Simulation summary

## Sn5O6 in P21, (100) surface
r2SCAN results
surface energy: 0.06 J m-2

## Pt6Al3Ge2Si in P21
r2SCAN results
magnetization M: 0.00 μ_B/atom

## Au2Li3Ge2 in #166
r2SCAN results
density ρ: 8.19 g/cc
decomposition energy (negative if stable): 0 meV/atom
E_coh per atom: 3.21 eV/atom
D(EF): 0.15 per eV per atom

## Zr2GeO6 in #15
HSE06 results
theoretical E_gap: 5.72 eV

## CoTbGe2 in #63
r2SCAN results
density ρ: 8.61 g/cc
decomposition energy (negative if stable): -3 meV/atom
D(EF): 0.43 per eV per atom

## HfSc6Se8 in #225, (100)-oriented surface, slab: large
r2SCAN results
Ead of H using r²SCAN: -0.34 eV

## Hf3Ba8Sb4O24 in #221, (210)-oriented surface
r2SCAN results
remark: may be polar
surface energy: 1.39 J m-2

## V4TiO12 in #148
r2SCAN+U results
E_f: -2.46 eV/atom

## TcSn7AlAg15Se8S16 in #1
HSE06 results
theoretical E_gap: 1.04 eV

## Hf3Ca2Sr4O10S2 in #14
DD-r2SCANH with spin-orbit coupling results
excess of the smallest direct bandgap over the fundamental bandgap at the DD-r2SCANH level: 0.00 eV

## CdLi2Te2 in #160
r2SCAN+rVV10 results
compression modulus: 27 GPa

## InCd6O8 in #225
r2SCAN results
shear elastic modulus: 39 GPa
elastic modulus: 106 GPa

## N4H16KMgZn6In2F21 in #1, (01-2)-oriented surface
r2SCAN results
surface energy: 0.44 J m-2

## Pt5SrGe2 in #71, (121)-oriented surface
r2SCAN results
surface energy: 1.11 J m-2

## FeK8Sb7S16 in #5
r2SCAN+rVV10 results
E_f: -0.86 eV/atom

## ScTlTeO6 in #150, (01-11)-oriented surface
r2SCAN results
remark: may be polar
surface energy: 1.16 J m-2

## Ta2BS2 in R-3m, (0001) surface
r2SCAN+rVV10 results
surface energy: 0.21 J m-2

## Pd3SbS5 in #19
r2SCAN results
compression modulus: 55 GPa

## UCeSb2 in #123
r2SCAN results
cell volume per atom: 32.8 Å³ per atom

## Ti2MgON2 in #139
r2SCAN results
theoretical E_gap: 0.00 eV

## TcW7AgBa23O48 in #146
r2SCANh results
magnetization M: 0.00 μ_B/atom

## Cd16Ge16N31H in P1
r2SCANh results
magnetization M: 0.00 μ_B/atom

## TiTe2 in R-3m
r2SCAN+rVV10 results
E_f: -0.82 eV/atom
measured: TiTe2 (P-3m1): formation enthalpy = -50.9 kcal/mol

## Ti6Fe6Zn11O32 in #166
r2SCAN+U results
cell volume per atom: 10.9 Å³ per atom